We ran r2SCAN+rVV10 on Yb4Bi3 in I-43d and found that its magnetization M is 0.12 μ_B/atom.
We ran r²SCAN on monoclinic La$_{6}$Co$_{3}$Ge in P2$_{1}$/m, No. 11 and found that its magnetization M is 0.00 μ_B/atom.
We ran r2SCAN+rVV10 on monoclinic Tl$_{2}$Pb$_{3}$NpSe$_{6}$ in C2/m, No. 12 and found that its magnetization M is 0.00 μ_B/atom.
When monoclinic Ag$_{4}$FeF$_{8}$ in C2/m, No. 12 is calculated with r2SCAN+U, the magnetization M is 0.31 μ_B/atom.
When monoclinic Zr$_{2}$Mn$_{4}$Fe$_{3}$C$_{3}$ in C2/c, No. 15 is calculated with r²SCAN, the magnetization M is 0.00 μ_B/atom.
When monoclinic Na$_{2}$Co$_{2}$TeO$_{6}$ is calculated with r2SCAN+U, the magnetization M is 0.00 μ_B/atom.
When C12H28Cl2CuN4O2 in P-1 is calculated with r2SCAN+rVV10, the magnetization M is 0.00 μ_B/atom.
When tetragonal YSc$_{12}$Al$_{3}$ in P4/mmm, No. 123 is calculated with r²SCAN, the magnetization M is 0.20 μ_B/atom.